| Formula | Symmetry | Case | Theory | Remark | Result |
|---|---|---|---|---|---|
| Hf | No. 194 | Ru(i) migration | DFT-r2SCAN | - | magnetic moment of Ru in the lowest-energy state 0.0 μ_B; relaxation volume in the lowest-energy state 19.8 Å^3; shortest Ru–Hf interatomic distance in the most stable configuration 2.33 Å |
| NTi2 | No. 136 | Ru(i) | DFT-r2SCAN | - | μ(Ru) 0.0 μ_B; relaxation volume ΔV_rel 15.1 Å^3; shortest Ru-Ti interatomic distance 2.04 Å |
| AlRu | No. 221 | ruthenium replacing aluminum at the fault corresponding to the peak of the [001](110) GSFE curve | DFT-r2SCAN | this method probably overstates the magnetism | magnetic moment of Ru at the site nearest the fault plane 1.27 μ_B; magnetic moment of Ru far from the fault 1.42 μ_B |